Q: What does scalar-relativistic MP2 give for an isolated pair of neutral S and Cd atoms (lowest electronic state found, relative to the separate atoms) (remark: not checked against measurements)?
A: The interatomic potential energy U(r) at r = 1.2 Å is 45.30 eV, the interatomic potential energy U(r) at r = 1.3 Å is 29.20 eV, the interatomic potential energy U(r) at r = 1.4 Å is 18.51 eV, the interatomic potential energy U(r) at r = 1.5 Å is 11.34 eV, the interatomic potential energy U(r) at r = 1.6 Å is 6.546 eV and the interatomic potential energy U(r) at r = 1.8 Å is 1.355 eV.